DFT results

Compound; Space group; Case; Method; Remark; Result; measured
Co₃Fe intermetallic; No. 221; -; DFT (PBEsol); -; "a 3.492 Å; theoretical density 9.070 g cm⁻³; average nearest-neighbour interatomic distance 2.469 Å; minimum interatomic distance 2.469 Å"; -
ZrPtSe₃Te; No. 156; neutral vacancy on the Se sublattice (V(Se)) (site 2 of 3), 24-atom supercell, elemental reference states; PET-OMAD-S (machine-learned potential); doubtful: it includes the strain energy of another functional's geometry; formation energy E_f 1.78 eV; -
KBi₂ intermetallic; No. 141; substitutional Zr on the K site (Zr(K)), +3.6% (001) epitaxial strain, dopant fraction 1/8; RPBE; -; DOS near EF (about ±0.4 eV) 0.484 states/eV per atom; -
nickel(111); No. 225; 7.9 Å thick layer; DFT (PBE); doubtful: it includes the strain energy of another functional's geometry; surface energy σ 2.18 J/m^2; Ni (Fm-3m): mean surface energy 2.28 J/m² (crystal-vapor)